DFT results

We ran r2SCAN with spin–orbit coupling on holes in monoclinic Zn₂Ta₂O₇ [C2/m] and found that its highest power factor over relaxation time (300 K) is 14 ×10¹⁰ W/(m K² s), its highest power factor over relaxation time (600 K) is 28 ×10¹⁰ W/(m K² s) and its highest power factor over relaxation time (900 K) is 35 ×10¹⁰ W/(m K² s).
We ran r2SCAN with spin–orbit coupling on holes in tetragonal TbRhSi₃ [I4mm] (remark: The undoped crystal's own electrons and holes change the coefficient by 10 μV/K or more up to 10²¹ per cm³ at 300 K, up to 10²¹ at 600 K and up to 10²¹ at 900 K, and the second set's often at heavier doping and lower temperature too. Those values hang on the overlap, and on giving electrons and holes the same relaxation time. In the DFT code and without spin-orbit coupling, HSE06 gives these bands no gap) and found that its highest power factor over relaxation time (300 K) is 0.41 ×10¹⁰ W/(m K² s), its highest power factor over relaxation time (600 K) is 0.96 ×10¹⁰ W/(m K² s) and its highest power factor over relaxation time (900 K) is 1.2 ×10¹⁰ W/(m K² s).
We ran HSE06 with spin–orbit coupling on electrons in the conduction band of tetragonal Ca₂GeB₂O₇ [P4̄2₁m] and found that its highest power factor over relaxation time (300 K) is 3.2 ×10¹⁰ W/(m K² s), its highest power factor over relaxation time (600 K) is 8.9 ×10¹⁰ W/(m K² s) and its highest power factor over relaxation time (900 K) is 16 ×10¹⁰ W/(m K² s).
We ran r2SCAN with spin–orbit coupling on electrons in the conduction band of wulfenite (PbMoO₄) [I4₁/a] and found that its highest power factor over relaxation time (300 K) is 21 ×10¹⁰ W/(m K² s), its highest power factor over relaxation time (600 K) is 36 ×10¹⁰ W/(m K² s) and its highest power factor over relaxation time (900 K) is 43 ×10¹⁰ W/(m K² s).
When holes in marcasite-type RuP₂ [Pnnm] is calculated with HSE06 with spin–orbit coupling, the highest power factor over relaxation time (300 K) is 16 ×10¹⁰ W/(m K² s), the highest power factor over relaxation time (600 K) is 51 ×10¹⁰ W/(m K² s) and the highest power factor over relaxation time (900 K) is 100 ×10¹⁰ W/(m K² s).
We ran HSE06 with spin–orbit coupling on electrons in the conduction band of orthorhombic TiNiGe [Pnma] and found that its highest power factor over relaxation time (300 K) is 2.9 ×10¹⁰ W/(m K² s), its highest power factor over relaxation time (600 K) is 11 ×10¹⁰ W/(m K² s) and its highest power factor over relaxation time (900 K) is 17 ×10¹⁰ W/(m K² s).
We ran r2SCAN with spin–orbit coupling on holes in orthorhombic BaAg₂SnSe₄ [I222] (remark: The undoped crystal's own electrons and holes change the coefficient by 10 μV/K or more up to 10¹⁸ per cm³ at 600 K and up to 10¹⁹ at 900 K, and the second set's often at heavier doping and lower temperature too. Those values hang on the gap, and on giving electrons and holes the same relaxation time. r2SCAN usually makes a gap too narrow. HSE06 gives these bands a gap of 0.88 eV) and found that its highest power factor over relaxation time (300 K) is 2.7 ×10¹⁰ W/(m K² s), its highest power factor over relaxation time (600 K) is 7.5 ×10¹⁰ W/(m K² s) and its highest power factor over relaxation time (900 K) is 13 ×10¹⁰ W/(m K² s).
We ran HSE06 with spin–orbit coupling on holes in rhombohedral CdGa₄P₄S [R3m] and found that its highest power factor over relaxation time (300 K) is 5.8 ×10¹⁰ W/(m K² s), its highest power factor over relaxation time (600 K) is 18 ×10¹⁰ W/(m K² s) and its highest power factor over relaxation time (900 K) is 36 ×10¹⁰ W/(m K² s).